Computed values

## [Au(C3H4N2)(H2O)]+ in water, linear, singlet, ligand bound by 1 ring N, protonated at ring N; ligand, in any protonation state: pyrazole
B3LYP-D4/C-PCM with no outer waters results
highest harmonic frequency: 3778 cm^-1

## Si (space group Fd-3m), ordered alloy with Sn on 1 of 16 Si sites, neutral Si15Sn cell of symmetry F-43m, in tension along [111], other stresses relaxed
r2SCAN meta-GGA results
true stress in tension at 1% strain: 1.78 GPa
true stress in tension at 2.5% strain: 4.37 GPa
true stress in tension at 5% strain: 8.41 GPa
true stress in tension at 7.5% strain: 12.0 GPa
true stress in tension at 10% strain: 15.0 GPa
true stress in tension at 12.5% strain: 17.4 GPa

## the gas-phase ion-pair formation e⁻ + Al(MeCp)Me2 → Al(MeCp)Me⁺ + CH3⁻ + e⁻
ωB97M-V//ωB97X-D3(BJ) results
remark: not checked against measurements
thermochemical reaction threshold ΔE(0 K): 8.16 eV

## surface reaction *HCl → *Cl + *H on the Rh(111) surface already carrying 7.0 chlorine atoms per nm², 1.01 nm² cell
harmonic transition-state theory on r2SCAN+rVV10//rev-vdW-DF2 results
remark: the same calculation in rev-vdW-DF2 missed its lab check on clean surfaces' barriers; any barrier to entering the layer is left out; the slab's lower magnetic state isn't used
decadic logarithm of the reactive sticking coefficient at 300 °C in the absence of blocking by the layer: -3.0

## gas-phase dissociation Co(MeCp) → Co + MeCp
r2SCAN-D4//ωB97X-D3(BJ) results
remark: not checked against measurements
bond dissociation energy D_0: 2.71 eV

## beryllium–neon neutral-atom pair in isolation, lowest electronic state found, spin-unrestricted
scalar-relativistic r2SCAN results
net number of unpaired spins at a separation of 0.6 Å: 0.00
net number of unpaired spins at a separation of 0.7 Å: 0.00
net number of unpaired spins at a separation of 0.8 Å: 0.00
net number of unpaired spins at a separation of 0.9 Å: 0.00
net number of unpaired spins at a separation of 1 Å: 0.00
net number of unpaired spins at a separation of 1.1 Å: 0.00

## a-In–Ga–Zn–O with cation ratio In:Ga:Zn = 3:1:1, Zn atom (bonded to 5 O at 1.92 to 2.21 Å), defect-free, quenched sample 4
r2SCAN with semicore states results
remark: such values missed their lab check; a learned potential made the glass
⁶⁷Zn quadrupolar coupling constant C_Q: -25.8 MHz

## W at the Σ3 (111)[1-10] symmetric tilt grain boundary in bcc Mo, one solute atom per 0.69 nm²
r2SCAN meta-GGA results
remark: this method missed its lab check
min E_seg vs. substitutional solute in bulk Mo (E_seg < 0: segregation favored): 0.00 eV

## bare W(110), ordered monolayer of the alkyne C12H5F17 (R-C≡CH → RCC* + ½ H2, R = 1H,1H,2H,2H-perfluorodecyl), 2.83 molecules per nm², 1 per cell
rev-vdW-DF2 results
total number of gauche linkages in the tails: 0 per cell
average number of molecule–surface bonds: 6 per molecule
mean d(C_mol–W_surf): 2.22 Å

## gaseous ZrOBr2, name: dibromooxozirconium
ωB97M-V//ωB97X-D3(BJ) results
Br 4p weight in the hole orbital created by vertical ionization: 85 %
O 2p weight in the hole orbital created by vertical ionization: 13 %
RMS radius of the orbital vacated by vertical ionization: 1.9 Å

## ZrO2 (polar orthorhombic Pca2₁) doped with Y on 6.25% of the cation sublattice and charge-balanced by vacancies on 1.56% of O sites, (001) film at -1% biaxial strain, one quasi-random Zr30Y2O63 cell, single domain, axis 1 the long one and 3 along the polarization as counted from fluorite
DFT-LDA results
remark: not checked against measurements
piezoelectric charge constant d33,f of a clamped film, perpendicular to the film plane: -3.56 pm/V

## amorphous InGaZnO4 quenched at 3 K/ps, In atom (bonded to 6 O; 3.72 Å from the defect) at an O vacancy holding one H (charge +1; as H on metal; the missing O was bonded to 2 In and 1 Ga; nearest metals Ga at 1.9 Å, In at 2.0 Å, In at 2.4 Å, Ga at 3.3 Å and Zn at 3.4 Å)
r2SCAN meta-GGA results
remark: such values missed their lab check, which had only other elements; a learned potential made the glass
nuclear quadrupole interaction constant C_Q(¹¹⁵In): -241 MHz
quadrupolar asymmetry parameter η_Q: 0.78

## indium–barium neutral-atom pair in isolation, lowest electronic state found, spin-unrestricted
scalar-relativistic r2SCAN results
net number of unpaired spins at a separation of 2.8 Å: 3

## a-In–Ga–Zn–O with cation ratio In:Ga:Zn = 5:1:3, O atom (bonded to 4 In; 3.45 Å from the defect) at interstitial H (charge +1; as a hydroxyl; nearest metals Zn at 2.4 Å, In at 2.5 Å, In at 2.8 Å, In at 3.0 Å and In at 3.1 Å)
r2SCAN meta-GGA results
remark: not checked against measurements; a learned potential made the glass; without the cell's charged background, about 0.2 eV higher per unit of positive charge; with the core hole its sign may differ
O 1s binding energy shift in the initial-state approximation, relative to the O mean in the pristine film: -0.11 eV
initial-state O 1s core-level binding energy shift relative to the same atom in the defect-free structure: 0.05 eV

## Cu1 Ge1 Ti1 (space group Pnma), r2SCAN structure, axes b < a < c
DFT (PBEsol) results
ρλ along the a axis at constant λ: 13.0 ×10⁻¹⁶ Ω m²
ρ₀λ product along b (constant mean free path approximation): 27.6 ×10⁻¹⁶ Ω m²
resistivity–mean free path product for transport along c, constant-λ approximation: 24.3 ×10⁻¹⁶ Ω m²
ρ_0λ from the directionally averaged conductivity in the constant-mean-free-path approximation: 19.4 ×10⁻¹⁶ Ω m²

## α-Al2O3, Fe-for-Al substitution, charge -1, spin 2, about C1 symmetry, nucleus: Al with 6 O at 1.86 to 1.99 Å, 3.44 Å from the atom with the most spin
PBEsol on HSE06 geometries results
remark: the isotropic part lacks core polarization
isotropic ²⁷Al HFCC: 2.39 MHz
²⁷Al anisotropic hyperfine constant b (A∥ = a + 2b): 0.59 MHz